Co₄Ni₁₅Pt (#123) | r²SCAN | Fermi-level DOS including spin-orbit effects: 1.05 per eV per atom | cohesive energy per atom with spin-orbit coupling (SOC): 4.61 eV atom⁻¹
KCeZnSe3 (Cmcm) | r²SCAN+rVV10 | n(K 3p) per atom summed over filled states: 6.0 | potassium 3p band centre (filled states only, valence band top at zero): -14.51 eV | n(Ce 5d) per atom summed over filled states: 1.8 | n(Ce 4f) per atom summed over filled states: 1.3 | cerium 4f band centre (filled states only, valence band top at zero): -0.27 eV | n(Zn 3d) per atom summed over filled states: 10
Mg₂ZnWO₆ (#146) | r²SCAN | E_form: -2.48 eV atom⁻¹
SrMg₁₀Zn₂ (#69) | r²SCAN | ħω_p: 4.70 eV | Fermi-surface rms average of vF: 7.07 ×10⁵ m/s | bulk resistivity × electron mean free path: 17.0 ×10⁻¹⁶ Ω m² | minimum plasma frequency: 4.23 eV | maximum Drude plasma frequency: 5.42 eV | ρλ along the most favorable axis: 14.3 ×10⁻¹⁶ Ω m²